First-principles data

W2LuRbO8 (space group P-3m1, no. 164)
functional: r2SCAN meta-GGA
ε_elec from r2SCAN: 2.77

BiBaO2I (space group Cmcm, no. 63)
functional: r2SCAN meta-GGA
ε_elec from r2SCAN: 4.36

SrBr2·2H2O (space group C2/c, no. 15)
functional: r2SCAN meta-GGA
ε_elec from r2SCAN: 3.01

RbYSeO3Cl2 (space group P-1, no. 2)
functional: r2SCAN meta-GGA
ε_elec from r2SCAN: 2.65

defect chalcopyrite Ga2ZnS4
functional: r2SCAN meta-GGA
ε_elec from r2SCAN: 5.62

AuLiO2 (space group C2/m, no. 12)
functional: r2SCAN meta-GGA
ε_elec from r2SCAN: 5.49

TiPbF6 (space group R-3m, no. 166)
functional: r2SCAN meta-GGA
ε_elec from r2SCAN: 3.08

B1 ZnS
functional: r2SCAN meta-GGA
ε_elec from r2SCAN: 8.61
experiment: ZnS (phase not stated): electronic permittivity = 5.13

AlLiGeSe4 (space group I222, no. 23)
functional: r2SCAN meta-GGA
ε_elec from r2SCAN: 5.40

HgSrO2 (space group R-3m, no. 166)
functional: r2SCAN meta-GGA
ε_elec from r2SCAN: 3.55

CaSbO2I (space group P21/m)
functional: r2SCAN meta-GGA
ε_elec from r2SCAN: 4.37

CaLi2O2 (space group Pnma, no. 62)
functional: r2SCAN meta-GGA
ε_elec from r2SCAN: 3.31

TaO5As (space group Pca21, no. 29)
functional: r2SCAN meta-GGA
ε_elec from r2SCAN: 3.62

NbNaF6 (space group R-3, no. 148)
functional: r2SCAN meta-GGA
ε_elec from r2SCAN: 1.89

Tl3SbO3 (space group P21/c, no. 14)
functional: r2SCAN meta-GGA
ε_elec from r2SCAN: 6.42

TeOBr2 (space group P21/m)
functional: r2SCAN meta-GGA
ε_elec from r2SCAN: 5.41

VCu2LiSe4 (space group P-42m, no. 111)
functional: r2SCAN meta-GGA
ε_elec from r2SCAN: 6.19

alpha-NaFeO2-type HfSrN2
functional: r2SCAN meta-GGA
ε_elec from r2SCAN: 8.57

YCaSi4N7 (space group P63, no. 173)
functional: r2SCAN meta-GGA
ε_elec from r2SCAN: 4.71

Be2SiO4 (space group P21/c, no. 14)
functional: r2SCAN meta-GGA
ε_elec from r2SCAN: 2.75

NaSiBO4 (space group I-4, no. 82)
functional: r2SCAN meta-GGA
ε_elec from r2SCAN: 2.46

SnLiBr3 (space group R3c, no. 161)
functional: r2SCAN meta-GGA
ε_elec from r2SCAN: 4.36

Be2CaAs2 (space group P-3m1, no. 164)
functional: r2SCAN meta-GGA
ε_elec from r2SCAN: 9.11

Li3Cs2F5 (space group P321, no. 150)
functional: r2SCAN meta-GGA
ε_elec from r2SCAN: 1.95

zircon-type ScPO4 (space group I41/amd, no. 141)
functional: r2SCAN meta-GGA
ε_elec from r2SCAN: 3.55

Ag2Si2O5 (space group Ccc2, no. 37)
functional: r2SCAN meta-GGA
ε_elec from r2SCAN: 3.09

Al2SrSe4 (space group Cccm, no. 66)
functional: r2SCAN meta-GGA
ε_elec from r2SCAN: 4.89

h-BN
functional: r2SCAN meta-GGA
ε_elec from r2SCAN: 3.84
experiment: electronic permittivity = 4.95 (hexagonal, in the basal plane, 298 K, pyrolytic, infrared reflectance)

LiTiO5P (space group Aem2, no. 39)
functional: r2SCAN meta-GGA
ε_elec from r2SCAN: 3.27

Bi2LiKO6 (space group P-31m, no. 162)
functional: r2SCAN meta-GGA
ε_elec from r2SCAN: 3.39

LaSF (space group P4/nmm)
functional: r2SCAN meta-GGA
ε_elec from r2SCAN: 5.22

KIO3 (space group R3c)
functional: r2SCAN meta-GGA
ε_elec from r2SCAN: 3.27